DFT results

NaBeP (P4/nmm, No. 129) / r2SCAN+D4 / calculated band gap: 1.94 eV
GaAlAsSb (Pmc21), (010) surface, 14.4 Å film / HSE06 / calculated band gap: 0.93 eV
tetragonal bismuth oxide bromide, nanosheet, 1 ML / GW (G₀W₀@r2SCAN) / calculated band gap: 4.08 eV; vs experiment: bulk BiOBr (P4/nmm): band gap 2.75 eV
Rb$_{2}$VCl$_{3}$F (Immm, No. 71), (100) surface, 4.2 Å thin film / PBEsol (remark: not the ground state) / calculated band gap: 0.59 eV
Sr$_{2}$PtAl (R3m, No. 160), (11-20) surface, 8.7 Å thin film / HSE06 / calculated band gap: 0.00 eV
cubic Rb$_{3}$Bi / MS-PBEl / calculated band gap: 0.44 eV
Ta3NbCr4B8 (Cm) / PBEsol / calculated band gap: 0.00 eV
La$_{2}$Pd$_{6}$B (P-3m1, No. 164) / HSE12s / calculated band gap: 0.00 eV
CaCuBi (P63mc), (10-10) surface, 8.0 Å film / HSE06 (remark: doubtful) / calculated band gap: 0.41 eV
AsTe$_{2}$ (P-3m1, No. 164), (10-10) surface, 14.3 Å thin film / HSE06 / calculated band gap: 0.00 eV
MoCr4 (I4/m), (101) surface, 10.6 Å film / HSE06 / calculated band gap: 0.00 eV
Co$_{4}$Cu$_{5}$ (I4/mmm, No. 139) / vdW-DF-C09 / calculated band gap: 0.00 eV
Pt$_{2}$GeBi (Pbcm, No. 57), (010) surface, 7.3 Å thin film / HSE06 / calculated band gap: 0.00 eV
NaLuRhSb (Imm2, No. 44) / PBE0+SOC / calculated band gap: 0.85 eV
InAlSe$_{2}$ (Pmn2$_{1}$, No. 31) / GW (G₀W₀@PBE) / calculated band gap: 1.62 eV
Y6MnSn2 (P-62m), (10-10) surface, 7.0 Å film / HISS / calculated band gap: 0.00 eV
Sr6MgAg, (100) film, about 9 Å thick ({110} on the underlying tetragonal axes), with Zn for the outermost Mg / PBEsol / calculated band gap: 0.00 eV
TaNb$_{3}$Pt$_{5}$ (Imm2, No. 44) / r²SCAN / calculated band gap: 0.00 eV
SrAsH (P2$_{1}$/m, No. 11), (110) surface, 15.8 Å thin film / LDA / calculated band gap: 0.66 eV
Pt$_{2}$AgB (R3m, No. 160) / r2SCAN+rVV10 / calculated band gap: 0.00 eV
VNiGa (P-6m2), (11-20) surface, 4.1 Å film / HSE03 / calculated band gap: 0.00 eV
Fe$_{6}$PdNi$_{5}$ (Cmmm, No. 65), (010) surface, 15.9 Å thin film / HSE06 / calculated band gap: 0.00 eV
scandium(III) selenide (P2$_{1}$/m, No. 11) / HSE06 / calculated band gap: 1.87 eV; vs experiment: Sc2Se3 (Fddd): band gap 2.13 eV
Sr$_{2}$ZnPAs (P2$_{1}$/m, No. 11), (100) surface, 21.1 Å thin film / PBEsol+D3(BJ) / calculated band gap: 0.52 eV
Sr$_{2}$Ag$_{2}$Ge (C2/c, No. 15), (010) surface, 11.9 Å thin film / HSEsol / calculated band gap: 0.00 eV
potassium calcium bromide (R-3, No. 148) / HSE12 / calculated band gap: 6.25 eV
Zr$_{4}$N (Cmce, No. 64), (110) surface, 8.4 Å thin film / HSE06 / calculated band gap: 0.00 eV
La$_{2}$PdAs (Cmcm, No. 63), (110) surface, 8.1 Å thin film / HSE06 / calculated band gap: 0.00 eV
LaBr3, (0001) film, about 11 Å thick, with I for the outermost Br / HSEsol / calculated band gap: 3.81 eV
In$_{2}$Al$_{3}$Sb$_{5}$ (I-4m2, No. 119) / HISS / calculated band gap: 1.73 eV
Te$_{2}$As$_{2}$Se (R-3m, No. 166), nanosheet, 2-layer / HSE06+D3 / calculated band gap: 1.03 eV; vs experiment: bulk Te2As2Se (amorphous): optical gap 0.83 eV (298 K, glass; edge at 15% transmission, 0.178 cm thick (absorption about 8 cm-1), optical transmission)
Ti7Sn4 (R-3m), (10-11) surface, 14.3 Å film / r2SCAN+D3(BJ)-ATM / calculated band gap: 0.00 eV